Simulation summary

MgCd2Zn2Se5 in R3m, (11-20) surface, 6.2 Å film / BLYP / electron affinity: 3.55 eV
MgPdF4 in Cmmm / MS0 / DOS near EF (about ±0.2 eV): 0.793 states/eV per atom